Calculated properties

| compound | symmetry | case | theory | remark | result | experiment |
|---|---|---|---|---|---|---|
| BaCu2Se2 | Pnma | -1.5% biaxial strain in the (001) plane | M06-HF | - | strong-absorption onset (α = 10 μm⁻¹) 7.269 eV; reflectivity at 589 nm 13.66 %; refractive index at 589 nm 2.173; absorption index k at 589 nm 0.000; refractive index at 193 nm 2.618; absorption index k at 193 nm 0.000 | - |
| PtRbCsCl₄Br₂ | I4̄m2 | - | HSE | - | V/N 32.3 Å3/atom | - |
| Cd₅MgTe₆ | C222 | - | DFT-LDA | - | harmonic mean of the directional hole effective masses 0.167 m_0 | - |
| AlSr₃ | P4/mmm | - | r²SCAN | - | V/N 43.1 Å3/atom | - |
| Mg2MoInO6 | R3 | +2% biaxial strain in the (0001) plane | DFT-LDA | - | net magnetization 0.10 μB/atom | - |
| AlPb₂Mn₅ | I4/mmm | - | HSE03 | doubtful: it relaxed to a cell whose proportions differ from the given one's by over 8% | net magnetization 2.67 μB/atom | - |
| K2CaCl4 | I4/mmm | - | TPSS | - | harmonic mean of the directional hole effective masses 2.629 m_0 | - |
| CdZn2BiSb | P-3m1 | -0.5% biaxial strain in the (0001) plane | HSE | - | calculated energy band gap 0.00 eV | - |
| CuSbAs₂ | I4̄2d | - | GGA-PBEsol | - | V/N 23.9 Å3/atom | - |
| TiHf₂Te₆ | C2/m | - | rev-vdW-DF2 | - | formation energy -0.78 eV atom⁻¹ | - |
| lanthanum carbide (LaC₂) | Fm3̄m | - | MACE-MPA-0 (machine-learned potential) | - | formation energy 1.72 eV atom⁻¹ | LaC2 (I4/mmm): formation enthalpy = -17 kcal/mol (298 K) |
| La2RhIn4Si2 | I4/mmm | - | r²SCAN | - | formation energy -0.58 eV atom⁻¹ | - |